DFT results

crystal, space group, theory, result
Ba2PdO4, I4/mmm, r2SCAN, magnetization 0.017 T; P(E_F) -5 %
TiNb3Mn8, Cm, r2SCAN, magnetization 0.33 T; P(E_F) 28 %
ZrMnPd14, P4/mmm, r2SCAN, magnetization 0.27 T; P(E_F) -21 %
C18H20N4NiO6, P-1, r²SCAN+rVV10, magnetization 0.054 T
Ba3Pt2O7, Cc, r2SCAN, magnetization 0.060 T; P(E_F) -99 %
Na2CeSnSe4, P2/m, r²SCAN+rVV10, magnetization 0.043 T; P(E_F) 61 %
Ra2GdNbO6, Fm-3m, r2SCAN, magnetization 0.51 T
Y12ScC7, R-3, r2SCAN, magnetization 0.038 T; P(E_F) -37 %
Ti6InAl, P-6m2, r2SCAN, magnetization 0.003 T; P(E_F) -1 %
Pu2MnSi2, C2/m, r2SCAN, magnetization 0.86 T; P(E_F) 59 %
CrFe6Ge, Pm-3, r2SCAN, magnetization 1.51 T; P(E_F) -30 %
Ni15ZnSn4, P4/mmm, r2SCAN, magnetization 0.11 T; P(E_F) -62 %
Ag3Ni2PtO6, C2/m, r²SCAN+U, magnetization 0.24 T; P(E_F) 100 %
RbOs2O8, P-1, r²SCAN+rVV10, magnetization 0.065 T; P(E_F) 100 %
natrochalcite-type NaNi2H3S2O10, -, r²SCAN+U, magnetization 0.26 T
RbVBP2O8(OH), P21/c, r²SCAN+U, magnetization 0.12 T